Computed values

r2SCAN predicts that the (001) facet of Mn-Fe-Co-Bi compound Mn3FeCo4Bi2 (space group I4/mmm, tetragonal) (slab: large) has a ΔE_H* (r2SCAN) of 0.36 eV, a ΔE_ads(CO) at the r²SCAN level of -0.61 eV and an atomic hydrogen adsorption energy minus CO adsorption energy from the r²SCAN meta-GGA of 0.97 eV.

a learned potential, harmonic, on a structure that the potential relaxed and DFT didn't gives Ge7O16Pb (space group C2, monoclinic) a minimum optical mode frequency at Γ from a machine-learning force field (MLFF, imaginary modes negative) of 56 cm-1, a ML-potential frequency of the top Gamma-point phonon excluding the LO shift of 982 cm-1, a MLIP-predicted frequency of the softest cell-doubling mode (negative for an unstable mode) of 28 cm-1, a MLIP minimum phonon frequency ω_min (negative if imaginary, otherwise 0) of 0 cm-1, a phonon ω_max (MLIP) of 991 cm-1 and an average vibrational frequency calculated with a machine-learned force field of 423 cm-1.

HSE06 predicts that AsI3Sr3 (space group I4_132, cubic) has a calculated electronic band gap of 2.6 eV.

r2SCAN gives the protactinium uranium hafnium phosphide Pa2U2Hf5P10 (space group P-1, triclinic) a density of 9.04 g/cm^3, an E_hull (compound itself excluded from the hull) of 35 meV atom⁻¹, a cohesive energy of 6.07 eV atom⁻¹ and a N(E_F) of 0.45 per eV per atom.

r2SCAN gives O_i in titanium germanide Ti5Ge4 (space group P6_3/mcm, hexagonal) a binding energy of an extra oxygen atom to the host lattice of 2.00 eV, a volume occupied by a single inserted O atom of 10.2 Å^3 and a M_tot(host cell + one O atom) − M_tot(host cell) of 0.71 μ_B.

r2SCAN+rVV10 gives As3La3N2Zn3 (space group Pmmn, orthorhombic) a formation energy per atom of -1.1 eV atom⁻¹.

HSE06+D3 predicts that BiInF8 (space group Cmmm) has a calculated electronic band gap of 3.1 eV.

r2SCAN gives the Pd-Cu-Ag compound Pd2CuAg (space group P4/mmm, tetragonal) a bulk modulus B_0 of 153 GPa.

r2SCAN+U gives NiO7P2Sr (space group P2_1/c, monoclinic) a density of 3.85 g/cm^3 and an E_hull (compound itself excluded from the hull) of 3 meV atom⁻¹.

HSE06 gives ordered As4Se0.5S2.5 (space group P1, triclinic) a calculated minimum direct band gap of 2.84 eV.

r2SCAN+rVV10 predicts that the cadmium aluminum sulfide Cd2Al3S6 (space group I-43m, cubic) has a magnetic moment of 0.0 μB/atom.

HSE06 predicts that the barium molybdenum oxide BaMo6O12 (space group I4/m, tetragonal) has an average volume per atom of 12 Å³ per atom.